First-principles data

Compound & System & Method & Remark & Result \\
\hline
adsorbate-free rutile-type TiO$_2$(110) & ordered monolayer of the carboxylic acid C12H22O2 (R-COOH → RCOO* + H*, R = undec-10-enyl, H* on a surface anion), molecular coverage 5.23 nm⁻², 2 per periodic cell & optB88-vdW on rev-vdW-DF2 geometries & this kind of calculation missed its lab check; sensitive to the slab's thickness; such changes were mostly too negative; not every molecule is bonded to the surface; protons moved, so the layer isn't quite the equation's product & work function shift ΔΦ on coating (vacuum-level step, excluding band bending) -1.55 eV \\
clean Ag(111) & ordered monolayer of the phosphonic acid C2H7O3P (R-PO(OH)2 → RPO3H* + ½ H2, R = ethyl), molecular coverage 4.63 nm⁻², 1 per periodic cell & rev-vdW-DF2 & this kind of calculation missed its lab check; such changes were mostly too negative & change in work function after coating (Δφ) -0.87 eV \\
bare Al(111) & ordered monolayer of the amine C18H39N (R-NH2 → RNH2*, R = octadecyl), 4.15 molecules per nm², 2 per cell & rev-vdW-DF2 & this kind of calculation missed its lab check; such changes were mostly too negative; a thicker slab binds a little more weakly; its size may be too small, as electrons may leak into the layer & change in work function after coating (Δφ) -2.51 eV \\
clean Ta(110) & ordered monolayer of the phosphonic acid C11H23O3P (R-PO(OH)2 → RPO3H* + ½ H2, R = undec-10-enyl), molecular coverage 4.35 nm⁻², 1 per periodic cell & BEEF-vdW on rev-vdW-DF2 geometries & this kind of calculation missed its lab check; such changes were mostly too negative & change in work function after coating (Δφ) -2.14 eV \\
clean (110) facet of RuAl & ordered monolayer of the phosphonic acid C11H26NO3P (R-PO(OH)2 → RPO3H* + ½ H2, R = 11-aminoundecyl), molecular coverage 3.99 nm⁻², 1 per periodic cell & r2SCAN+rVV10 on rev-vdW-DF2 geometries & this kind of calculation missed its lab check; r2SCAN+rVV10's magnetism here may be an artefact; such changes were mostly too negative & change in work function after coating (Δφ) -2.05 eV \\
clean Ir(111) & ordered monolayer of the sulfonic acid C18H38O3S (R-SO3H → RSO3* + ½ H2, R = octadecyl), molecular coverage 3.93 nm⁻², 1 per periodic cell & BEEF-vdW on rev-vdW-DF2 geometries & this kind of calculation missed its lab check; such changes were mostly too negative & change in work function after coating (Δφ) -0.28 eV \\
clean (100) facet of ZrN & ordered monolayer of the carboxylic acid C5H10O2 (R-COOH → RCOO* + ½ H2, R = butyl), molecular coverage 3.18 nm⁻², 1 per periodic cell & BEEF-vdW on rev-vdW-DF2 geometries & this kind of calculation missed its lab check; such changes were mostly too negative & change in work function after coating (Δφ) 0.15 eV \\
unpassivated (10$\bar{1}$0) face of wurtzite ZnO & ordered monolayer of the amine C8H19N (R-NH2 → RNH2*, R = octyl), molecular coverage 4.47 nm⁻², 3 per periodic cell & r2SCAN+rVV10 on rev-vdW-DF2 geometries & this kind of calculation missed its lab check; such changes were mostly too negative & work function shift ΔΦ on coating (vacuum-level step, excluding band bending) -2.59 eV \\
clean Ni(111) & ordered monolayer of the sulfonic acid C8H18O3S (R-SO3H → RSO3* + ½ H2, R = octyl), molecular coverage 3.21 nm⁻², 1 per periodic cell & r2SCAN+rVV10 on rev-vdW-DF2 geometries & this kind of calculation missed its lab check; such changes were mostly too negative & change in work function after coating (Δφ) 0.22 eV \\
bare (001) surface of the monoclinic polymorph of ZrO$_2$ & ordered monolayer of the carboxylic acid C7H6O2 (R-COOH → RCOO* + H*, R = phenyl, H* on a surface anion), molecular coverage 3.73 nm⁻², 1 per periodic cell & rev-vdW-DF2 & this kind of calculation missed its lab check; such changes were mostly too negative; the surface may rebuild to a lower form; includes a rearrangement of the surface & work function shift ΔΦ on coating (vacuum-level step, excluding band bending) -1.98 eV \\